Calculated properties

When RuPtZnAl (space group F-43m) is calculated with r²SCAN, the density of states within about 0.2 eV of the Fermi energy is 0.276 states/eV per atom and the average Fermi velocity is 8.319 10⁵ m/s.
We ran r²SCAN on CaSc2Zn9 (space group C2/m) and found that its formation energy per atom is -0.34 eV/atom.
When Zr₃GaO (space group Cmcm) is calculated with HSE06, the computed band gap Eg is 0.00 eV.
When substitutional silver on the magnesium site (site 2 of 2) in Mg₄NiZn (space group Fmmm) (substituted fraction x = 1/16) is calculated with HSE12, the density of states within about 0.4 eV of the Fermi energy is 0.306 states/eV per atom.